Simulation summary

We ran PBE on LaIn3 [No. 221] and found that its cell volume per atom is 27.8 Å³ per atom.